{"compound": "cubic vanadium(IV) sulfide", "space_group": "Pa-3, #205", "method": "OFR2", "remark": "doubtful: it includes the strain energy of another functional's geometry", "energy difference ΔE with respect to the octahedral 1T phase [meV/atom]": 171.8}